[transition-state theory on r²SCAN+rVV10 (no better than guessing on published processes)] clean Cu(111) compared with amorphous Ta2O5 with an OH density of 4.7 nm⁻², initial uptake of Hf(NO3)4 with no inhibitor, 10 Pa precursor partial pressure (remark: this method missed its lab check on sticking probabilities; first steps on ideal surfaces, not a film's selectivity; one patch of a glass that a learned potential made; the slab has a lower form; this approach missed its lab check on selectivity; uptake on Cu(111) may be too high; uptake on Ta2O5 may be too high): log10 of the ratio of the uptake rate on Cu(111) to that on Ta2O5 at 150 °C = 0.0, log10 of the ratio of the uptake rate on Cu(111) to that on Ta2O5 at 250 °C = 0.0, log10 of the ratio of the uptake rate on Cu(111) to that on Ta2O5 at 350 °C = 0.0